First-principles data

crystal & space group & method & static refractive index n(0) & clamped-ion dielectric permittivity ε(∞) & RI at 589 nm & birefringence in the long-wavelength limit & birefringence at a wavelength of 589 nm & lowest photon energy with direct absorption coefficient α_dir ≥ 1 μm⁻¹ [eV] \\
\hline
BaGe2Br6 & C2/m & r²SCAN+rVV10 shifted to the HSE06 gap & 2.22 & 4.95 & 2.50 & 0.541 & 1.018 & 2.69 \\